Ga2AlN3 (Cm), 50% unlike-species pairs, Cm ordering by r²SCAN => volume 11.1 Å3/atom
Ca2AgSbS4 (P2/m) by MACE-MPA-0 (machine-learned potential) => volume 22.8 Å3/atom